Computed values

When a (0001)-cut slab of La (about 9 Å thick, with Y for the outermost La) is calculated with PBE, the work function is 3.2 eV. When a V(Se)⁰ center in Zn3S2Se (space group No. 119) (under -1.5% of biaxial strain in the (001) plane, 30-atom cell) is calculated with PBEsol, the mean outward shift of the defect site's first shell of neighbours is -0.239 Å and the largest shift of a host atom is 0.678 Å.